Compound  Space group  Functional  Result
Ga16Co3Ho4  P4/mmm  DFT-r2SCAN  nearest neighbours (Co–Ga) 2.36 Å; nearest neighbours (Ga–Ga) 2.53 Å; nearest neighbours (Ho–Ga) 2.96 Å
BaYPd2Ga2  P-3m1  DFT-r2SCAN  nearest neighbours (Pd–Ga) 2.60 Å; nearest neighbours (Y–Pd) 3.02 Å; nearest neighbours (Ba–Ga) 3.56 Å
ZrCoBr6  C2/c  r2SCAN+U+rVV10  nearest neighbours (Co–Br) 2.60 Å; nearest neighbours (Zr–Br) 2.63 Å
CrNiZnO4  Imma  r2SCAN+U  nearest neighbours (Cr–O) 1.94 Å; nearest neighbours (Zn–O) 1.95 Å; nearest neighbours (Ni–O) 1.98 Å
Co5Nb  Cmmm  DFT-r2SCAN  nearest neighbours (Co–Co) 2.42 Å; nearest neighbours (Nb–Co) 2.52 Å
KAmSiS4  P21  r2SCAN+rVV10  nearest neighbours (Si–S) 2.10 Å; nearest neighbours (Am–S) 2.82 Å; nearest neighbours (K–S) 3.21 Å
Ga5CoEr  P4/mmm  DFT-r2SCAN  nearest neighbours (Co–Ga) 2.44 Å; nearest neighbours (Er–Ga) 2.94 Å
Rh4TmGe2  Pnma  DFT-r2SCAN  nearest neighbours (Rh–Ge) 2.38 Å; nearest neighbours (Tm–Rh) 2.75 Å